[r²SCAN+rVV10] rhombohedral Tb₂Cs₃Br₉ (R-3c, no. 167): distance to the next valence band = 0.06 eV
[r²SCAN+rVV10] monoclinic AuLaCaTe₃ (P2₁/m, no. 11): distance to the next valence band = 0.34 eV
[r²SCAN+rVV10] orthorhombic CdNdFrSe₃ (Cmcm, no. 63): distance to the next valence band = 0.00 eV
[r2SCAN meta-GGA] rhombohedral MgTe₆O₁₃ (R-3, no. 148): distance to the next valence band = 0.00 eV
[r²SCAN+rVV10] C12H14O3 (P-1): distance to the next valence band = 0.02 eV
[r²SCAN+rVV10] tetragonal GaCuI₄ (I-4, no. 82): distance to the next valence band = 0.00 eV
[r2SCAN meta-GGA] monoclinic AlTeO₃F (P2₁/c, no. 14): distance to the next valence band = 0.00 eV
[r2SCAN meta-GGA] orthorhombic TaTlK₂O₄ (Fmm2, no. 42): distance to the next valence band = 0.78 eV
[r2SCAN meta-GGA] orthorhombic Tb₂Se₃ (Pnma, no. 62): distance to the next valence band = 0.24 eV
[r²SCAN+rVV10] orthorhombic SnAg₂SeS₂ (Cmc2₁, no. 36): distance to the next valence band = 0.00 eV
[r2SCAN meta-GGA] trigonal Mo₂YRbO₈ (P-3m1, no. 164): distance to the next valence band = 0.00 eV
[r2SCAN meta-GGA] tetragonal La₄SrON₄ (I4/m, no. 87): distance to the next valence band = 0.01 eV